reaction Sc(MeCp)* + H* → Sc* + MeCpH* on Al/Sc-terminated Al3Sc(111), MeCpH: 1-methylcyclopentadiene by harmonic transition-state theory on RPBE//rev-vdW-DF2 (remark: only an estimate, as no saddle converged) → log10 of the forward rate constant in s⁻¹ (200 °C, per site at unit coverages) -21.9, log10 of the forward rate constant in s⁻¹ (300 °C, per site at unit coverages) -16.0, log10 of the forward rate constant in s⁻¹ (400 °C, per site at unit coverages) -11.9, log10 of the backward rate constant in s⁻¹ (300 °C, per site at unit coverages) 6.9